[GGA-PBEsol] Cu in Fm-3m, In on Cu's site at the 1/2⟨110⟩ edge dislocation, Burgers vector 1/2⟨110⟩, line along ⟨112⟩, glide plane (111), one defect per 8.7 Å of line: dNN(In) at the dislocation core = 2.56 angstrom, Löwdin Q(In), core site = -1.44 e, distance of the lowest-energy site from the dislocation core centre = 4.3 angstrom, percentage excess in Voronoi volume at its preferred site in the pristine core = 5.9 %